DFT results

Formula  Symmetry  Case  Method  Result
rhombohedral Ti3ON  R-3  (0001) face  DFT-r2SCAN  surface formation energy 2.12 J/m^2
monoclinic AlAcN2  P21/c  -  DFT-HSE06  volume 15.5 Å^3/atom
monoclinic ZnCu8Pb3O8  P2/c  -  r²SCAN+U  volume 14.5 Å^3/atom
orthorhombic Si2P2S  Cmc21  -  r²SCAN+rVV10  mass per unit volume 2.50 g/cc; decomposition energy (negative if stable) 29 meV/atom; energy of cohesion 4.28 eV per atom
tetragonal SnAuNi4Y5Sb4  I-4  temperature: 300  Boltzmann equation in r²SCAN  average lattice thermal conductivity at 300 K (r2SCAN) 3.08 W/m·K; minimum over directions of the lattice thermal conductivity κ_l at 300 K from r2SCAN Boltzmann transport 2.88 W/m·K; ratio of largest to smallest principal lattice thermal conductivity at 300 K from the phonon Boltzmann equation at the r²SCAN level 1.21; average frequency-normalised phonon broadening at 300 K at the r2SCAN level 1.0 %; Wigner coherence term as a fraction of the total lattice thermal conductivity at 300 K (r2SCAN, Boltzmann transport) 6.00 %
monoclinic SrSbF  P21/m  -  vdW-DF-cx  computed energy band gap 0.00 eV
NbBO4  I41/amd  temperature: 300, grain: 20  DFT-r2SCAN  largest eigenvalue of κ_lat (r2SCAN, phonon BTE, T = 300 K) 46.24 W/m·K; average lattice thermal conductivity κ_L at 300 K without isotope scattering (Boltzmann transport equation, r2SCAN) 38.65 W/m·K; 4ph scattering rate Γ_4ph normalised by the total rate for heat-carrying modes at 300 K (BTE with r2SCAN force constants) 2.3 %; phonon mean free path at which the normalized cumulative κ_L reaches 0.5 (BTE with r2SCAN, T = 300 K) 109.2 nm; a-axis lattice thermal conductivity at 300 K (r2SCAN, phonon BTE) 34.59 W/m·K; phonon thermal conductivity along b at 300 K from r²SCAN Boltzmann transport calculations 34.59 W/m·K
Zr2BS MAX phase  -  -  DFT-PBEsol  magnetic moment per atom 0.00 Bohr magnetons per atom